DFT results

We ran DFT (r2SCAN) on a V_O–2H complex near the a-SiO2/a-InGaZnO4 interface in model 2 (d_int = 0.5 Å (in a-InGaZnO4, from interface #1)) (remark: one site in one model; the glass itself may hold the carrier; the passivant doesn't stay bonded at the defect; a nearby site is lower; a lower state of another sort isn't counted; includes a wider rearrangement of the stack; an unsure charge correction; the same calculation in HSE06 missed its lab check) and found that its trap energy ET − EV for the +4/+2 transition, with respect to the a-InGaZnO4 valence band is 1.24 eV.

We ran HISS on an O vacancy with 2 N in place of 2 O beside it near the interface of amorphous Al2O3 on amorphous InGaZnO4 (d_int = 6.4 Å (in a-InGaZnO4, from interface #1)) (remark: one site in one model; includes a wider rearrangement of the stack; an unsure charge correction; the same calculation in HSE06 missed its lab check) and found that its trap energy ET − EV for the +4/+3 transition, with respect to the a-InGaZnO4 valence band is 1.94 eV and its trap energy ET − EV for the +3/0 transition, with respect to the a-InGaZnO4 valence band is 2.50 eV.